Calculated properties

According to PBE0-D3(BJ)//ωB97X-D3(BJ), the gas-phase dissociative electron attachment e⁻ + Ta(OEt)3 → Ta(OEt)2⁻ + OEt (remark: not checked against measurements; a ground state's spin is unsure; a structure keeps a stray imaginary mode) has a thermodynamic energy threshold E_thr at 0 K of 4.31 eV.